1. wurtzite indium(III) phosphide, (10-10) slab, slab thickness = 7.2 Å: GGA-PBEsol ionization potential 5.2 eV [lab value: InP (F-43m): ionisation energy 5.7 eV (photoemission threshold)]
2. InVP2I2 (P-6m2): DFT-LDA density of states within about 0.4 eV of the Fermi level 0.528 states/eV per atom
3. MgZn4SSe4 (R3m), (11-20) slab, slab thickness = 8.0 Å: GGA-PBEsol calculated band gap 2.1 eV
4. CaZnO2 (R-3m): HSE03 calculated smallest direct gap 3.701 eV